Relaxed structures from a DFT study of randomly placed S atoms on Rh sites in Rh (Fm-3m); 5.8 per 100 lattice sites

They can include metastable forms, forms that only their symmetry keeps from distorting, and reference structures, such as a clean host or a free molecule. Many lattices were held, and may come from another functional. Learned potentials proposed many of the starting structures, and made any amorphous part.

A periodic cell (196 Rh and 12 S atoms), relaxed in PBEsol with the lattice free:
208
Lattice="3.7729 -9.472 9.4532 3.8095 -7.5766 -11.3574 13.2585 5.6806 -0.0238" pbc="T T T"
Rh 5.682 -7.571 -9.47
Rh 7.598 -5.668 -9.489
Rh 11.398 -5.682 -9.476
Rh 9.567 -3.769 -9.544
Rh 13.31 -3.821 -9.452
Rh 17.05 -3.759 -9.489
Rh 15.147 -1.851 -9.501
Rh 5.677 -9.439 -7.564
Rh 3.787 -7.559 -7.566
Rh 5.69 -5.66 -7.582
Rh 9.53 -5.677 -7.597
Rh 13.282 -5.678 -7.588
Rh 17.061 -5.666 -7.602
S 7.648 -4.357 -7.586
Rh 11.409 -3.779 -7.627
Rh 15.168 -3.792 -7.621
Rh 13.276 -1.856 -7.611
Rh 15.153 0.044 -7.595
Rh 9.47 -9.421 -7.493
Rh 7.605 -7.558 -7.549
Rh 11.387 -7.548 -7.529
S 9.455 -1.826 -6.946
Rh 5.659 -11.35 -5.702
Rh 7.563 -9.458 -5.689
S 10.689 -8.725 -5.675
Rh 5.675 -7.566 -5.704
Rh 13.312 -7.512 -5.702
Rh 17.075 -7.522 -5.708
Rh 7.597 -5.672 -5.668
Rh 3.781 -5.642 -5.672
Rh 11.385 -5.634 -5.7
Rh 15.169 -5.643 -5.694
Rh 9.484 -3.781 -5.692
Rh 13.27 -3.765 -5.717
Rh 17.041 -3.793 -5.73
Rh 5.666 -3.729 -5.675
Rh 11.404 -1.859 -5.742
Rh 15.152 -1.893 -5.724
Rh 7.546 -1.84 -5.657
Rh 13.25 0.058 -5.729
Rh 9.381 -11.415 -5.624
Rh 13.213 -9.454 -3.852
Rh 11.371 -7.543 -3.853
Rh 9.446 -13.269 -3.76
Rh 7.526 -11.344 -3.773
Rh 15.23 -11.297 -3.767
Rh 9.473 -9.429 -3.84
Rh 17.067 -9.399 -3.808
S 6.198 -9.319 -3.8
Rh 3.867 -7.646 -3.791
Rh 7.608 -7.499 -3.803
Rh 15.151 -7.542 -3.793
Rh 18.921 -7.542 -3.8
Rh 17.044 -5.654 -3.8
Rh 5.679 -5.643 -3.812
Rh 9.491 -5.641 -3.821
Rh 13.268 -5.645 -3.808
Rh 7.565 -3.752 -3.813
Rh 11.392 -3.762 -3.803
Rh 15.168 -3.797 -3.809
Rh 3.769 -3.74 -3.799
Rh 5.662 -1.85 -3.796
Rh 9.477 -1.858 -3.804
Rh 13.272 -1.827 -3.815
S 15.353 -0.532 -3.844
Rh 7.556 0.037 -3.793
Rh 11.391 0.049 -3.821
Rh 13.268 1.926 -3.823
Rh 11.32 -11.385 -3.689
Rh 15.182 -13.285 -1.964
Rh 13.32 -11.382 -2.017
Rh 3.756 -5.632 -1.951
Rh 9.482 -3.762 -1.96
Rh 9.499 0.04 -1.96
Rh 7.573 -17.006 -1.898
Rh 9.458 -15.14 -1.889
Rh 11.385 -13.26 -1.897
Rh 7.535 -13.249 -1.907
Rh 5.645 -11.352 -1.878
Rh 9.434 -11.348 -1.9
Rh 11.416 -9.462 -1.878
Rh 7.552 -9.435 -1.892
Rh 15.143 -9.375 -1.893
Rh 18.924 -9.432 -1.924
Rh 5.67 -7.541 -1.892
Rh 9.477 -7.532 -1.915
Rh 13.229 -7.517 -1.891
Rh 17.03 -7.537 -1.893
Rh 11.366 -5.651 -1.936
Rh 15.16 -5.666 -1.897
Rh 7.571 -5.64 -1.933
Rh 5.68 -3.751 -1.936
Rh 13.261 -3.761 -1.935
Rh 17.036 -3.792 -1.891
Rh 1.86 -3.717 -1.931
Rh 3.776 -1.869 -1.908
Rh 11.372 -1.858 -1.949
Rh 15.133 -1.877 -1.92
Rh 5.661 0.042 -1.919
Rh 13.224 0.051 -1.915
Rh 11.395 1.925 -1.931
Rh 13.253 3.803 -1.919
S 17.152 -11.867 -1.846
S 7.523 -1.919 -1.38
Rh 15.299 -11.372 -0.151
Rh 17.053 -9.411 -0.053
Rh 9.505 -1.871 -0.064
Rh 7.591 0.046 -0.055
Rh 7.545 -15.141 0.001
Rh 9.418 -13.256 -0.013
Rh 7.541 -11.336 -0.005
S 10.702 -11.323 -0.009
Rh 5.664 -9.469 -0.001
Rh 9.457 -9.385 0.003
S 13.968 -8.666 -0.042
Rh 3.788 -7.565 -0.017
Rh 7.543 -7.539 -0.034
Rh 11.333 -7.506 -0.016
Rh 18.92 -7.549 -0.018
Rh 17.013 -5.668 -0.023
Rh 5.678 -5.64 -0.011
Rh 9.48 -5.647 -0.039
Rh 13.249 -5.63 -0.034
Rh 3.764 -3.753 -0.019
Rh 7.576 -3.79 -0.034
Rh 11.371 -3.756 -0.048
Rh 15.131 -3.779 -0.019
Rh 1.876 -1.865 0.006
Rh 13.257 -1.874 -0.043
Rh 5.647 -1.849 -0.008
Rh 3.771 0.009 -0.008
Rh 11.387 0.021 -0.028
S 15.663 0.011 -0.043
Rh 5.677 1.89 -0.002
Rh 9.485 1.882 -0.045
Rh 13.297 1.885 -0.035
Rh 11.404 3.78 -0.033
Rh 12.815 -10.608 0.358
Rh 15.162 -9.419 1.74
Rh 13.258 -7.502 1.809
Rh 17.014 -7.542 1.832
Rh 15.147 -5.661 1.849
Rh 13.268 -3.768 1.848
Rh 11.401 -1.872 1.85
Rh 9.495 0.049 1.836
Rh 13.26 0.018 1.849
Rh 7.552 -13.234 1.897
Rh 5.668 -11.335 1.888
Rh 9.426 -11.317 1.906
Rh 7.534 -9.41 1.896
Rh 5.671 -7.556 1.887
Rh 9.427 -7.514 1.883
Rh 3.773 -5.654 1.9
Rh 7.544 -5.703 1.897
Rh 11.355 -5.642 1.893
Rh 9.503 -3.758 1.862
Rh 17.038 -3.762 1.855
Rh 1.867 -3.737 1.91
Rh 5.643 -3.75 1.919
Rh 3.767 -1.866 1.919
Rh 15.122 -1.877 1.876
Rh 7.585 -1.827 1.882
Rh 5.674 0.018 1.89
Rh 11.392 1.901 1.852
Rh 11.27 -9.321 1.957
S 7.609 -3.757 3.112
Rh 15.151 -7.532 3.729
Rh 18.913 -7.535 3.739
Rh 17.026 -5.666 3.729
Rh 9.555 -1.758 3.689
Rh 15.129 0.012 3.736
Rh 7.55 -11.329 3.773
Rh 5.645 -9.451 3.788
Rh 9.424 -9.427 3.796
Rh 13.246 -9.393 3.768
Rh 3.768 -7.555 3.773
Rh 7.53 -7.547 3.812
Rh 11.35 -7.511 3.786
Rh 5.642 -5.674 3.819
Rh 9.412 -5.655 3.805
Rh 13.264 -5.652 3.75
Rh 3.768 -3.773 3.798
Rh 15.151 -3.765 3.756
Rh 11.373 -3.747 3.753
Rh 13.262 -1.856 3.752
Rh 11.38 0.061 3.756
Rh 8.033 -3.087 5.263
Rh 13.272 -7.55 5.641
Rh 15.145 -5.643 5.632
Rh 17.033 -3.763 5.646
Rh 15.131 -1.874 5.641
Rh 5.655 -11.34 5.657
Rh 7.54 -9.438 5.677
Rh 5.633 -7.563 5.68
Rh 9.423 -7.542 5.67
Rh 3.733 -5.678 5.688
Rh 7.504 -5.687 5.716
Rh 11.358 -5.692 5.665
S 10.142 -3.771 5.72
Rh 13.282 -3.757 5.662
Rh 11.374 -1.825 5.659
Rh 11.358 -7.58 7.504
Rh 9.43 -5.684 7.541
Rh 13.273 -5.672 7.537
Rh 15.135 -3.738 7.544
Rh 5.647 -9.45 7.568
Rh 3.757 -7.559 7.571
Rh 7.535 -7.563 7.572

A periodic cell (196 Rh and 12 S atoms), relaxed in PBEsol with the lattice free:
208
Lattice="3.7939 -7.5854 -11.3279 -11.3394 3.8153 -7.5528 7.5483 11.3819 -3.7915" pbc="T T T"
Rh -1.876 3.834 -20.792
Rh 0.005 5.707 -20.777
Rh -7.531 -3.761 -18.865
Rh -5.655 -1.873 -18.894
Rh -3.716 -0.026 -18.88
Rh -1.86 1.898 -18.918
Rh -0.014 3.845 -18.898
Rh -1.877 5.746 -18.926
Rh 1.884 5.726 -18.906
Rh -0.003 7.608 -18.874
S -0.008 9.772 -17.472
Rh -5.651 -3.781 -16.994
Rh -7.55 -1.868 -17.009
Rh -3.748 -1.876 -16.993
Rh -5.653 -0.002 -17.019
Rh -1.868 0.009 -16.992
Rh -3.747 1.912 -16.997
Rh 0.043 1.896 -17.004
Rh 3.745 1.96 -17.021
S -1.763 3.308 -16.987
Rh 1.875 3.844 -17.007
Rh 5.652 3.826 -17.007
Rh -3.754 5.724 -17.011
Rh -0.008 5.739 -17
Rh 3.784 5.693 -17.01
Rh -1.897 7.58 -16.981
Rh 1.915 7.581 -16.982
Rh -1.893 11.366 -17.008
Rh -7.548 0.085 -15.178
Rh 7.57 3.851 -15.151
Rh -3.764 -3.791 -15.106
S 0.007 -3.257 -15.082
Rh -5.661 -1.901 -15.105
Rh -1.9 -1.875 -15.1
Rh 1.911 -1.881 -15.098
Rh -3.788 0.01 -15.106
Rh 0.008 0.029 -15.103
Rh 3.772 0.034 -15.116
Rh -5.652 1.924 -15.122
Rh -1.893 1.901 -15.081
Rh 1.893 1.927 -15.111
Rh -3.77 3.829 -15.091
Rh -0.013 3.839 -15.124
Rh 3.77 3.846 -15.13
Rh -1.894 5.728 -15.107
Rh 1.875 5.712 -15.107
Rh 5.664 5.705 -15.121
Rh -3.791 7.592 -15.11
Rh 0.008 7.591 -15.101
Rh 3.774 7.594 -15.101
Rh -1.922 9.459 -15.103
Rh 1.919 9.461 -15.106
S 5.649 1.411 -14.92
Rh 3.817 1.966 -13.277
Rh 7.554 1.967 -13.299
Rh 9.452 3.804 -13.251
Rh 0.005 -5.651 -13.232
Rh -1.899 -3.801 -13.21
Rh 1.9 -3.818 -13.216
Rh -3.784 -1.894 -13.209
Rh -0.006 -1.871 -13.192
Rh 3.766 -1.926 -13.232
Rh -5.649 -0.006 -13.209
Rh -1.891 0.009 -13.191
Rh 1.91 0.042 -13.211
Rh 5.72 -0.046 -13.163
Rh -7.536 1.907 -13.229
Rh -3.778 1.905 -13.218
Rh -0.007 1.926 -13.222
Rh -5.678 3.823 -13.224
Rh -1.912 3.823 -13.234
Rh 1.887 3.809 -13.226
Rh 5.676 3.848 -13.237
Rh -3.777 5.701 -13.222
Rh -0.005 5.7 -13.217
Rh 3.771 5.704 -13.221
Rh 7.542 5.722 -13.232
Rh -5.668 7.591 -13.229
Rh -1.9 7.601 -13.22
Rh 1.896 7.595 -13.226
Rh 5.661 7.598 -13.225
Rh -3.81 9.444 -13.219
Rh 0.001 9.455 -13.226
Rh 3.793 9.484 -13.204
Rh -1.919 11.351 -13.198
Rh -7.545 -0.122 -11.386
Rh 5.689 1.988 -11.371
Rh 7.591 3.809 -11.358
Rh -7.577 3.86 -11.413
Rh 1.897 -5.633 -11.291
Rh -0.008 -3.791 -11.332
Rh 3.759 -3.797 -11.316
Rh 5.727 -1.973 -11.313
Rh -1.893 -1.887 -11.319
Rh 1.883 -1.884 -11.342
Rh -3.78 0.014 -11.316
Rh -0.024 0.035 -11.321
Rh -9.403 1.856 -11.282
Rh -5.701 1.925 -11.31
Rh -1.899 1.917 -11.329
Rh 1.864 1.95 -11.337
Rh -3.788 3.8 -11.333
Rh -0.027 3.83 -11.341
Rh 3.766 3.825 -11.344
Rh -5.662 5.685 -11.341
Rh -1.894 5.703 -11.326
Rh 1.879 5.693 -11.328
Rh 5.674 5.695 -11.343
Rh 9.43 5.682 -11.344
Rh -3.778 7.581 -11.326
Rh 0.001 7.588 -11.336
Rh 3.77 7.589 -11.327
Rh 7.556 7.593 -11.347
Rh -5.632 9.461 -11.314
Rh -1.887 9.465 -11.326
Rh 1.884 9.481 -11.33
Rh -3.777 11.387 -11.334
Rh -0.009 11.402 -11.329
Rh -1.891 13.295 -11.313
S 3.29 0.107 -11.196
S 7.036 0.124 -11.229
S -7.567 1.356 -9.659
Rh 3.805 -1.842 -9.484
Rh 3.793 1.89 -9.467
Rh 5.665 3.792 -9.456
Rh -5.65 7.557 -9.457
Rh 5.655 7.574 -9.455
Rh -7.499 9.438 -9.46
Rh 3.768 9.504 -9.455
Rh -1.893 11.392 -9.462
Rh 1.879 11.391 -9.455
Rh -0.007 13.297 -9.458
Rh 1.88 -3.753 -9.448
Rh -0.011 -1.888 -9.437
Rh -5.661 -0.001 -9.429
Rh -1.899 0.011 -9.442
Rh 1.848 0.02 -9.397
Rh 5.705 0.017 -9.401
Rh -3.801 1.925 -9.436
Rh -0.019 1.923 -9.434
Rh -9.326 3.73 -9.427
Rh -5.663 3.805 -9.431
Rh -1.892 3.805 -9.439
Rh 1.88 3.814 -9.434
Rh -7.523 5.673 -9.433
Rh -3.774 5.689 -9.436
Rh -0.007 5.705 -9.443
Rh 3.784 5.671 -9.444
Rh 7.563 5.679 -9.449
Rh -1.9 7.585 -9.448
Rh 1.88 7.592 -9.443
Rh -3.772 9.499 -9.436
Rh -0.017 9.484 -9.45
Rh 1.88 -1.856 -7.552
Rh -3.782 0 -7.557
Rh 3.789 0.015 -7.563
Rh -1.89 1.904 -7.562
Rh 1.884 1.909 -7.557
Rh 5.668 1.901 -7.564
Rh 0.007 3.801 -7.571
Rh 3.78 3.779 -7.555
Rh -1.891 5.716 -7.561
Rh 5.672 5.668 -7.577
Rh -3.761 7.592 -7.567
Rh 3.766 7.591 -7.61
Rh 7.541 7.566 -7.555
Rh -1.899 9.51 -7.573
Rh 1.852 9.508 -7.585
Rh -0.023 11.394 -7.569
Rh 3.773 11.412 -7.566
Rh 1.873 13.279 -7.577
Rh -1.895 -1.898 -7.547
Rh -0.039 0.026 -7.543
Rh -5.658 1.924 -7.529
Rh -7.527 3.81 -7.538
Rh -3.78 3.795 -7.548
Rh -5.658 5.699 -7.541
Rh 1.9 5.677 -7.533
Rh -0.002 7.601 -7.548
Rh 5.655 9.475 -7.533
Rh -0.027 -1.924 -5.678
Rh -1.875 0.016 -5.661
Rh -3.774 1.901 -5.683
Rh -0.005 1.919 -5.674
Rh 3.793 1.941 -5.688
Rh 1.884 3.743 -5.661
Rh -1.884 3.794 -5.7
Rh -3.766 5.697 -5.682
Rh 0.001 5.683 -5.677
S 3.675 6.266 -5.723
Rh 5.707 7.525 -5.664
Rh -1.871 7.593 -5.673
Rh 1.857 7.691 -5.656
Rh 7.579 9.479 -5.669
S 4.11 10.017 -5.708
Rh 5.786 11.555 -5.693
Rh -5.662 3.777 -5.647
S 1.868 -0.48 -5.497
Rh 0.067 0.014 -3.828
Rh -1.918 1.938 -3.83
Rh 3.82 3.743 -3.79
Rh -0.062 3.77 -3.805
Rh 1.914 5.658 -3.835
Rh 3.813 7.548 -3.766
Rh 5.658 9.491 -3.824
Rh 1.881 1.974 -3.697
S 0.432 1.533 -1.887
S 1.877 4.357 -1.933

A periodic cell (196 Rh and 12 S atoms), relaxed in PBEsol with the lattice free:
208
Lattice="0.0076 7.579 11.3606 -0.0013 -11.3497 7.561 15.1449 0.0059 0.0062" pbc="T T T"
S 11.47 -1.905 1.343
Rh 3.82 -1.878 1.897
Rh 7.575 -1.874 1.919
Rh 15.133 -1.867 1.911
Rh 1.902 0.016 1.897
Rh 5.675 0.026 1.891
Rh 9.452 0.021 1.937
Rh 13.235 -0.016 1.924
Rh 1.893 -5.667 3.779
Rh 5.687 -5.672 3.784
Rh 9.463 -5.659 3.792
Rh 3.8 -3.792 3.775
Rh 7.573 -3.774 3.78
Rh 11.357 -3.762 3.793
Rh 15.116 -3.795 3.76
Rh 1.913 -1.895 3.755
Rh 5.669 -1.876 3.788
Rh 9.455 -1.887 3.809
Rh 13.248 -1.897 3.814
Rh 3.818 0.018 3.8
Rh 7.562 -0.001 3.822
Rh 11.33 -0.021 3.802
Rh 15.13 -0.024 3.825
Rh 13.218 1.846 3.798
Rh 1.924 1.879 3.819
Rh 5.692 1.903 3.808
Rh 9.445 1.875 3.832
Rh 1.886 -7.564 5.627
Rh 5.673 -7.571 5.622
Rh 9.475 -7.578 5.632
Rh 13.277 -7.574 5.632
Rh 3.802 -5.692 5.617
Rh 11.35 -5.68 5.646
Rh 7.588 -5.682 5.667
Rh 15.133 -5.681 5.664
Rh 1.877 -3.811 5.65
Rh 5.693 -3.807 5.66
Rh 9.462 -3.791 5.662
Rh 13.239 -3.785 5.668
Rh 3.821 -1.908 5.679
Rh 7.569 -1.881 5.691
Rh 11.366 -1.913 5.67
S 0.533 -1.768 5.669
Rh 5.703 0.017 5.69
Rh 9.471 -0.022 5.704
Rh 13.207 -0.003 5.676
Rh 1.948 0.053 5.692
Rh 0.015 1.873 5.66
Rh 3.829 1.915 5.696
Rh 7.582 1.905 5.7
Rh 11.341 1.895 5.693
Rh 1.923 3.789 5.711
Rh 5.697 3.799 5.702
Rh 13.277 3.785 5.69
Rh 13.254 -9.471 7.54
Rh 11.385 -7.572 7.47
Rh 1.901 -5.728 7.521
Rh 13.244 -5.707 7.527
Rh 5.654 -5.633 7.549
Rh 15.131 -3.785 7.52
Rh 15.101 0.007 7.537
Rh 0.017 3.753 7.527
Rh 0.002 -11.34 7.555
Rh 3.78 -11.331 7.568
Rh 11.354 -11.328 7.562
Rh 5.721 -9.477 7.551
Rh 1.901 -9.424 7.557
Rh 9.443 -9.445 7.56
Rh 15.114 -7.593 7.551
S 6.951 -7.508 7.557
Rh 9.437 -5.704 7.574
Rh 7.59 -3.813 7.568
Rh 11.358 -3.813 7.567
Rh 1.929 -1.859 7.582
Rh 5.731 -1.894 7.572
Rh 9.461 -1.927 7.566
Rh 13.207 -1.917 7.561
Rh 3.846 0.038 7.593
Rh 7.608 -0.002 7.607
Rh 11.364 -0.025 7.576
Rh 1.951 1.888 7.573
Rh 5.7 1.909 7.59
Rh 9.469 1.927 7.552
Rh 13.234 1.893 7.57
Rh 3.814 3.792 7.595
Rh 7.571 3.82 7.578
Rh 11.372 3.789 7.56
S 3.799 -3.255 7.686
S 3.263 -7.532 8.071
S 9.817 -7.572 9.133
Rh 13.203 -7.584 9.427
S 0.092 -5.108 9.392
Rh 1.977 -3.789 9.445
Rh 11.352 -1.905 9.444
S 1.378 -0.099 9.436
S 9.383 0.567 9.427
S 0.064 5.157 9.364
Rh 11.38 5.693 9.447
Rh 7.589 -9.482 9.499
Rh 11.307 -9.469 9.473
Rh 15.131 -9.475 9.468
Rh 3.792 -9.424 9.455
Rh 5.749 -7.571 9.524
Rh 3.795 -5.735 9.478
Rh 11.332 -5.716 9.461
Rh 7.568 -5.637 9.509
Rh 5.681 -3.81 9.481
Rh 9.462 -3.794 9.469
Rh 13.26 -3.848 9.452
Rh 7.579 -1.906 9.474
Rh 15.109 -1.906 9.453
Rh 3.861 -1.843 9.524
Rh 5.713 0.016 9.491
Rh 13.224 0.016 9.468
Rh 0.018 1.875 9.469
Rh 3.838 1.892 9.485
Rh 7.549 1.944 9.485
Rh 11.356 1.884 9.464
Rh 1.944 3.772 9.473
Rh 5.672 3.831 9.472
Rh 9.479 3.825 9.462
Rh 13.26 3.788 9.459
Rh 3.786 5.717 9.487
Rh 7.573 5.687 9.466
Rh 1.66 -7.486 9.668
S 14.673 -7.711 11.194
Rh 11.366 -3.815 11.345
Rh 9.486 -1.892 11.342
Rh 13.314 5.727 11.317
Rh 3.781 -7.562 11.409
Rh 7.596 -7.56 11.374
Rh 11.337 -7.571 11.371
Rh 5.684 -5.671 11.377
Rh 9.462 -5.653 11.385
Rh 13.263 -5.71 11.374
Rh 0.043 -3.829 11.364
Rh 3.815 -3.76 11.38
Rh 7.582 -3.771 11.378
Rh 1.936 -1.855 11.356
Rh 5.703 -1.877 11.382
Rh 13.284 -1.936 11.364
S 11.475 -0.547 11.391
Rh 3.827 0.042 11.386
Rh 7.606 -0.001 11.366
Rh 15.145 0.025 11.392
Rh 1.941 1.909 11.375
Rh 5.695 1.926 11.371
Rh 9.479 1.935 11.382
Rh 13.244 1.919 11.362
Rh 0.015 3.8 11.358
Rh 3.801 3.801 11.368
Rh 7.579 3.829 11.373
Rh 11.373 3.782 11.357
Rh 1.909 5.711 11.385
Rh 5.703 5.702 11.372
Rh 9.469 5.701 11.382
Rh 1.98 -5.652 11.466
Rh 9.459 -7.547 13.226
Rh 13.281 -3.8 13.242
Rh 0.017 -1.878 13.236
Rh 7.591 -1.884 13.24
Rh 1.91 0.022 13.24
Rh 7.588 1.91 13.25
Rh 15.148 1.893 13.244
Rh 0.039 -5.653 13.281
Rh 7.574 -5.658 13.262
Rh 11.363 -5.677 13.254
Rh 3.82 -5.64 13.292
Rh 1.907 -3.759 13.262
Rh 5.697 -3.761 13.255
Rh 9.47 -3.777 13.256
Rh 3.799 -1.866 13.255
Rh 11.37 -1.903 13.271
Rh 5.714 0.024 13.265
Rh 9.465 0.03 13.258
Rh 13.233 0.037 13.258
Rh 3.805 1.919 13.257
Rh 11.356 1.945 13.269
Rh 1.901 3.807 13.251
Rh 5.695 3.801 13.255
Rh 9.461 3.817 13.298
Rh 13.261 3.812 13.271
Rh 9.483 -5.657 15.13
Rh 5.682 -5.648 15.148
Rh 13.268 -5.644 15.139
Rh 7.577 -3.773 15.142
Rh 11.381 -3.792 15.144
Rh 0.011 -3.743 15.147
Rh 1.909 -1.879 15.141
Rh 5.69 -1.883 15.141
Rh 9.479 -1.901 15.127
Rh 13.257 -1.89 15.122
Rh 0.014 0.008 15.117
Rh 3.793 0.002 15.114
Rh 7.596 0.007 15.133
Rh 11.365 0.032 15.119
Rh 13.259 1.918 15.129
Rh 1.894 -5.627 15.164
Rh 3.795 -3.761 15.151
Rh 5.686 -3.763 17.042
Rh 9.479 -3.773 17.014
Rh 13.264 -3.746 17.015
Rh 0.01 -1.902 17.009
Rh 3.808 -1.87 17.023
Rh 7.604 -1.893 17.01
Rh 11.371 -1.873 16.99
Rh 1.906 -3.744 17.057
Rh 7.615 -3.764 18.919
